heavily doped InGaZnO<sub>4</sub> (R3m) in which 1.4×10²¹ lead atoms per cm³ replace 11.1% of the indium atoms (Ga and Zn ordered into separate layers, periodic impurities in the neutral charge state, lattice vectors from r2SCAN before doping, SOC off) was studied in TASK on r2SCAN geometries (remark: not checked against measurements; one dopant per cell can't show mixed charge states), where its host-band free-carrier count per dopant equals 0.00.

Within RPBE//r2SCAN+rVV10, the reaction Cu(OCH3)* → Cu vacancy + Cu(OCH3)(g) at a top Cu atom (originally bonded to 3 Cl) on CuCl(110) slab (1.60 nm² supercell) (remark: not checked against measurements; the whole slab distorted, so it may not be the real surface) is found to have an etch product desorption energy of 1.81 eV.